{"formula": "interstitial boron at the commensurate interface between Ti(0001) and silicon-terminated CoSi2(111)", "case": "area per solute 0.86 nm², surface cell ratio 7:12, relative rotation 10.9°, residual Ti strain -2.2% / -2.2%", "xc": "DFT-r2SCAN", "remark": "not checked against measurements; an idealized interface, with no sites tried inside the Ti; the partner has distorted; it's nearly two separate defects in one place; the host has moments that may be an artifact; the interface was relaxed in a higher electronic state", "segregation energy from its most stable form, which pushes one Co off its site into an interstice, in bulk CoSi2 (negative if bound) (most stable site) [eV]": -1.89}